First-principles data

ωB97M-V/SMD//B3LYP-D4 gives the second transition state in the aqueous cleavage of the Si-O bond of Si(OH)3-OGe(OH)3 (a cluster model of SiGe's oxide) by HF2⁻ (3 further explicit waters, etchant at 1 mol/L, associative path; at this point: H transfer) a Si-O Wiberg bond order (bond to the leaving group) of 0.45, an intrinsic atomic orbital charge on the central Si of 1.92 e and an intrinsic atomic orbital charge on the leaving O of -0.86 e. ωB97M-V/SMD//B3LYP-D4 gives the third intermediate in the aqueous cleavage of the Si-O bond of Si(OH)2-O in the ring Si(OH)2O(SiH2O)4 (a cluster model of SiO2) by HF with H3O⁺ (3 further explicit waters, etchant at 1 mol/L, its parts already together, associative path; at this point: adduct) a Si-O Wiberg bond order (bond to the leaving group) of 0.38, an intrinsic atomic orbital charge on the central Si of 1.93 e, an intrinsic atomic orbital charge on the leaving O of -0.85 e and a Si-F Wiberg bond order (new bond) of 0.53.